Crystal & Symmetry & Functional & Energy of mixing from Ba2TiSnO6 and Ba2ZrSnO6 in the P4/mmm structure [meV/atom] \\
\hline
tetragonal ordered Ba$_{2}$Zr$_{0.5}$Ti$_{0.5}$SnO$_{6}$ & I4/mmm, #139 & DFT-r2SCAN & -2.476 \\